DFT results

Calculations on trigonal Th2COSe [P3m1] with HSE06 yield a calculated lowest direct bandgap of 2.40 eV.
With HSE06, we obtain for monoclinic ScGeO2N [C2/m] a calculated lowest direct bandgap of 4.79 eV, a D_calc of 4.51 g/cc and a ΔE vs. competing phases of 148 meV atom⁻¹.